Calculated properties

Q: What does r²SCAN give for Y2NbB6 in P6/mmm?
A: The computed band gap is 0.0 eV.

Task: estimate the r2SCAN+rVV10 result for NdTe2 in P4/nmm.
Answer: shear modulus 28.1 GPa, Young's modulus 73.3 GPa, Poisson ratio 0.30, density 7.22 g/cm³, hydrostatic bulk modulus 61.9 GPa and universal anisotropy index 0.35

Task: estimate the r2SCAN+rVV10 result for Br₂Cl₄PuTl₂ in No. 12.
Answer: electron density of states mass 7.8 m_e, effective density of conduction states at 300 K 5.4e+20 per cm³, distance to the next conduction band of its spin 0.23 eV, distance to the conduction bottom of the other spin 1.07 eV, hole mass 6.5 m_e and hole density of states mass 4.9 m_e

Q: What does r²SCAN give for N₆V₂Y₃ in No. 139?
A: The unscreened plasma energy of free electrons is 2.85 eV, the least unscreened plasma energy over polarisations is 1.05 eV, the lowest plasmon is 12.97 eV, the sunlight absorbed by an opaque piece is 64 %, the daylight through a 10 nm film is 37 % and the width of hyperbolic range is 0.60 eV.